a free-standing (110) film of 8 cation layers cut from polar orthorhombic (Pca21) HfO2, polar axis c, with 3 × (O replaced by NH) on each face per 36 Å² cell; one-shot HSE06 on r2SCAN+rVV10 orbitals and geometries (remark: not checked against measurements; sensitive to the arrangement of H; the k-mesh can miss a band edge); electron affinity E_vac − EC (bulk EC, avg. of both faces) 0.64 eV
freestanding (111)-oriented monoclinic ZrO₂ (P21/c) thin film with a thickness of 5 cation layers, equilibrium in-plane lattice, per-area values based on the as-cut area, adsorbate-free; r2SCAN+rVV10 (remark: not checked against measurements; the k-mesh can miss a band edge); electron affinity E_vac − EC (bulk EC, avg. of both faces) 3.04 eV
unsupported (111) nanosheet comprising 5 cationic layers of orthorhombic Pca21-Hf₀.₅Zr₀.₅O₂, polar axis c, Hf and Zr in alternate planes, with 1 × (3 O replaced by 2 N) on each face per 45 Å² cell; r2SCAN+rVV10 (remark: not checked against measurements; the k-mesh can miss a band edge); bulk-referenced electron affinity (positive polarization face) 1.36 eV; EA (bulk band edge, negative polar face) 2.65 eV